Simulation summary

We ran DFT (PBEsol) on the point defect Pt_{Ir} (site 1 of 2) in Ir2 Si1 (No. 62) (substituted fraction x = 1/16) and found that its density of states within about 0.4 eV of the Fermi level is 0.494 states/eV per atom.